Calculated properties

Within r2SCAN+rVV10 + harmonic transition-state theory on rescaled r2SCAN geometries and vibrations, interstitial helium diffusion in CoSi [P213] (in a 1 bar helium atmosphere, treated as a dilute solid solution with no compound phases) (remark: not checked against measurements) is found to have a log10 of the permeability in atoms/(m s) (100 °C) of -70.8, a log10 of the permeability in atoms/(m s) (400 °C) of -32.2 and a log10 of the permeability in atoms/(m s) (800 °C) of -14.4.
Within r²SCAN, Si [P63/mmc] (hexagonal-diamond structure, in tension along [2-1-10], other stresses relaxed) is found to have a transverse strain (along [0001], at 26.2% tensile strain) of -4.2 %.
Ge(100)-(2×1):H (one H on each dimer atom) with 3.1 H per nm² replaced by Cl (1.28 nm² supercell) was studied in r2SCAN+rVV10 (remark: this method missed its lab check on level shifts), where its highest occupied level of the slab's upper half (relative to vacuum) equals -5.94 eV and its lowest unoccupied level of the slab's upper half (relative to vacuum) equals -4.54 eV.
Within optB88-vdW//rev-vdW-DF2, Al(CH3)2Cl adsorbed on the mixed aluminum/iridium-terminated (110) face of IrAl already covered with 7.8 chlorine atoms per square nanometer (supercell area of 1.02 nm²) (remark: the same calculation in rev-vdW-DF2 missed its lab check on clean surfaces; the surface itself rearranges; the layer rearranges into a higher form than its reference, and a lower one may exist; an adsorbed state may be short-lived; it may split as it lands) is found to have an adsorption energy (negative if bound) of 1.06 eV and a change in adsorption energy from the clean surface (positive if weaker) of 2.92 eV.
Within LAK on r2SCAN geometries, an O atom (bonded to 3 Ga; to 1 In and 3 Ga without the defect; 2.95 Å from the defect) at an O vacancy (charge +2; the missing O was bonded to 2 Ga and 1 Zn; nearest metals Ga at 2.3 Å, Zn at 2.4 Å, Ga at 2.6 Å, Ga at 3.5 Å and Ga at 3.6 Å) in a-InGaZnO (In:Ga:Zn = 1:4:1) (remark: such values missed their lab check; a learned potential made the glass) is found to have a quadrupole coupling C_Q of ¹⁷O of 4.42 MHz.
An O atom (bonded to Ru; one of 2 alike) of intact adsorbed RuO4 on chlorinated rutile TiO2(110), with 2.6 terminal Cl and 2.6 bridging Cl per nm² (adsorbate coverage of 0.87 per nm²) was studied in r2SCAN ΔSCF on r2SCAN+rVV10 geometries (remark: not checked against measurements; less sure, as electrons probably drifted into a level that the hole pulls down), where its core-level O 1s binding-energy shift (relative to O bonded to Ru in gaseous RuO4) equals -1.26 eV and its final-state (screening) part of the O 1s shift (relative to O bonded to Ru in gaseous RuO4) equals -2.59 eV.
Within r²SCAN, Y_Al at a c-type screw threading dislocation in AlN [P63mc] (b = [0001], line direction [0001], lowest-energy core found, one defect every 10.0 Å along the line) is found to have a distance from Y to its nearest atom (at the core, charge 0) of 2.34 Å, a Löwdin charge of Y (at the core, charge 0) of 1.22 e, a distance of its best site from the core's centre (charge 0) of 1.8 Å and an excess Voronoi volume of its best site in the clean core (charge 0) of 18.8 %.
Within r2SCAN on r2SCAN+rVV10 geometries, one H2 molecule in glassy GeSe (remark: not checked against measurements; a learned potential made the glass; in some cells the top is approximate, as no saddle converged, or a lower path may be missing) is found to have a barrier to permeation (highest point of the easiest path through the glass, relative to the free gas, median over 5 cells) of 0.83 eV and a barrier to diffusion (highest point of the easiest path through the glass, relative to the lowest site, median over 5 cells) of 0.74 eV.
Within r2SCAN+rVV10, a freestanding (001)-oriented ZrO2 thin film 2 cation layers thick, cut from the ferroelectric orthorhombic Pca2_1 phase (P ∥ c, 2 H2O(ads) per face, 27 Å² cell) (remark: not checked against measurements; it may have no barrier to the lower form; only metastable) is found to have an effective coordination number in cation layer 1 (counted from the polarization's positive face) of 6.6 and an effective coordination number in cation layer 2 (counted from the polarization's positive face) of 7.6.
Al3Sc [Pm-3m] (L1₂, sheared along [100] on (001), normal and other shear stresses relaxed) was studied in r²SCAN, where its distance between the Al-Al neighbours that the load stretches most (at 17.5% shear strain) equals 3.232 Å and its distance between the Al-Al neighbours that the load stretches most (at 21% shear strain) equals 3.316 Å.
polar orthorhombic (Pca21) ZrO2 with Ba on 6.25% of the cation sites and Ta on 12.5% of the cation sites (stress-free, one quasi-random Zr26Ta4Ba2O64 cell, single domain, axis 1 the long one and 3 along the polarization as counted from fluorite) was studied in GGA-PBEsol (remark: not checked against measurements), where its piezoelectric constant e33 equals -1.61 C/m², its piezoelectric constant e31 equals -2.17 C/m², its piezoelectric constant e32 equals -2.27 C/m², its piezoelectric constant e15 equals -0.32 C/m² and its piezoelectric constant e24 equals 0.64 C/m².
Within r²SCAN, a Ga atom (bonded to 4 O; 3.74 Å from the defect) at an O vacancy (charge +2; the missing O was bonded to 2 Ga and 1 Zn; nearest metals Ga at 1.9 Å, Ga at 2.0 Å, Zn at 2.0 Å, Zn at 3.2 Å and Ga at 3.3 Å) in gallium zinc oxide (amorphous, 2 Ga per 1 Zn) (remark: not checked against measurements; a learned potential made the glass; includes a lasting rearrangement of the glass; without the cell's charged background, about 0.2 eV higher per unit of positive charge; with the core hole its sign may differ) is found to have an initial-state Ga 1s binding-energy shift (relative to its element's mean in the defect-free film) of -0.71 eV and an initial-state Ga 1s binding-energy shift (relative to the same atom without the defect) of -0.26 eV.